Crystal & Functional & Elastic constant (C11) [GPa] & Elastic constant (C12) [GPa] & Elastic constant (C44) [GPa] \\
\hline
half-Heusler LuNiBi & DFT-r2SCAN & 186 & 47.4 & 52.4 \\